DFT (r2SCAN) predicts that AuAsF6 (space group Fm-3m) has a lattice constant a of 8.415 Å, a density ρ of 4.301 g/cm³ and a mean nearest-neighbour distance of 1.841 Å. DFT (r2SCAN) gives Sr2MnReO6 (space group Fm-3m, No. 225) (at 4 GPa) (remark: doubtful) a lattice constant a of 7.813 Å, a density ρ of 7.135 g/cm³, a mean nearest-neighbour distance of 2.113 Å, a distance from strontium to the closest atom in its first coordination shell of 2.762 Å, a maximum first-shell bond length around strontium of 2.762 Å and a relative volume variation of -3.981 %. DFT (r2SCAN) gives Ag5Cu2 (space group I4/mmm, No. 139) a lattice constant a of 2.879 Å, a c-axis length of 26.37 Å, a density ρ of 10.12 g/cm³ and a mean nearest-neighbour distance of 2.705 Å. r2SCAN+D3(BJ) predicts that C8H8I4 (space group P2_1/c, No. 14) has a lattice constant a of 6.844 Å, a cell parameter along the b axis of 13.12 Å, a c-axis length of 8.602 Å, a density ρ of 3.318 g/cm³, a mean nearest-neighbour distance of 1.345 Å and a conventional-cell β of 127.5 degrees.